Computed values

## V₂N in I4₁/amd, +2.25% shear deformation between [110] and [001]
DFT-PBEsol results
N(E) within ~0.2 eV of EF: 0.875 states/eV per atom
E_strained − E_unstrained: 1.647 meV atom⁻¹
τ: 2.244 GPa